| formula | space group | system | functional | remark | result | observed |
|---|---|---|---|---|---|---|
| Mo₂PtAu | Cmmm, #65 | - | HSE06 | - | electronic density of states near the Fermi level (within about 0.2 eV) 0.698 states/eV per atom; average Fermi velocity 4.229 10⁵ m/s | - |
| MnCoNi₄ | Pmm2, #25 | under an applied pressure of 10 GPa | PBEsol | - | lowest ω_opt(Γ) (< 0 if imaginary) 115.1 cm-1 | - |
| Ti2Sn | P-62m | - | HSEsol | - | electronic density of states near the Fermi level (within about 0.2 eV) 0.852 states/eV per atom | - |
| TiFeCoIn | F4̄3m, #216 | - | LDA | without LO-TO splitting | highest Γ-point phonon frequency 256 cm-1 | - |
| TaNbCo₂Si₂ | P4̄m2, #115 | - | MACE-MPA-0 (machine-learned potential) | - | lowest ω_opt(Γ) (< 0 if imaginary) 113.5 cm-1 | - |
| CsInH₄ | F4̄3m, #216 | - | PET-OMAD-S (machine-learned potential) | - | cell volume per atom 21.5 Å³/atom | - |
| Ti₃Sn | Pm3̄n, #223 | - | PBEsol | - | Poisson's ratio (Voigt–Reuss–Hill average) 0.362; v_L (polycrystal) 5.271 km s⁻¹; polycrystalline transverse sound velocity 2.448 km s⁻¹; θ_D from elastic constants 317.1 K | - |
| BaVN₂ | P4/nmm, #129 | - | MS1 | - | electronic density of states near the Fermi level (within about 0.2 eV) 0.635 states/eV per atom | - |
| Ba2SrNa | F-43m | - | AM05+SOC | - | ΔH_f 0.08 eV atom⁻¹ | - |
| Nb₄CN₃ | Cmm2, #35 | - | PBEsol | - | incompressibility 324 GPa | - |
| BiSbV₂O₈ | P2, #3 | - | r2SCAN | - | static k value 25.1 | - |
| zinc-blende MgTe | - | - | r2SCAN | without LO-TO splitting | highest Γ-point phonon frequency 239 cm-1 | MgTe (phase not stated): zone-centre TO phonon 235 cm⁻¹ (300 K, Raman spectroscopy) |
| SrAl₅ | F4̄3m, #216 | - | WC | doubtful | electronic density of states near the Fermi level (within about 0.2 eV) 0.584 states/eV per atom | - |
| Cu2SnSiO6 | Pmm2 | - | HISS | not the ground state | largest on-site spin moment 0.799 Bohr magnetons | - |
| Si | Ia-3 | at 3 GPa | HSE06 | - | computed band gap 0.00 eV | Si (BC8, Ia-3) at ambient pressure: band gap 0.03 eV (direct) |
| NaC₂Se₂ | C2/m, #12 | - | r2SCAN | - | directionally averaged hole effective mass (harmonic mean) 0.451 m_0 | - |